| Formula | Space group | System | Method | Result |
|---|---|---|---|---|
| Mo₂V₂S₃Te₅ | P3m1 | - | r2SCAN+rVV10 | a 3.421 Å; c 26.65 Å |
| KMgTlSiTe₄ | I222 | Br(Te), on 1 of 16 sublattice sites | HSE06 | computed maximum gap around the Fermi energy 1.092 eV; computed E_gap (HOMO-LUMO) 1.092 eV; net μ_spin per cell 1 μB; maximum local spin moment 0.314 μB |